Calculated properties

DFT-r2SCAN gives Ba3MgNb2O9 [P-3m1] a band gap's slope at 300 K (by vibrations at a fixed lattice) of -0.42 meV/K, a band gap's zero point shift (by vibrations at a fixed lattice) of -460 meV and a band gap's shift at 300 K (by vibrations at a fixed lattice) of -514 meV.
DFT-r2SCAN gives B-ditantalum pentoxide [C2/c] a band gap's slope at 300 K (by vibrations at a fixed lattice) of -0.56 meV/K, a band gap's zero point shift (by vibrations at a fixed lattice) of -550 meV and a band gap's shift at 300 K (by vibrations at a fixed lattice) of -652 meV.
DFT-r2SCAN gives chalcopyrite cadmium tin diphosphide a band gap's slope at 300 K (by vibrations at a fixed lattice) of -0.21 meV/K, a band gap's zero point shift (by vibrations at a fixed lattice) of -38 meV and a band gap's shift at 300 K (by vibrations at a fixed lattice) of -81 meV.